[LAK on r2SCAN geometries] amorphous InGaZnO4 of low density (5.53 g/cm³), O atom (bonded to 2 In and 2 Ga; to 3 In and 1 Ga without the defect; 3.01 Å from the defect) at an O vacancy holding one H (charge -1; as H on metal; the missing O was bonded to 2 In, 1 Ga and 1 Zn; nearest metals Zn at 1.6 Å, In at 2.0 Å, In at 2.7 Å, Ga at 3.3 Å and Zn at 3.4 Å) (remark: such values missed their lab check; a learned potential made the glass; metals trap two of the electrons, and in HSE06 such forms are almost never as stable as charge +1; includes a lasting rearrangement of the glass): ¹⁷O C_Q = -3.63 MHz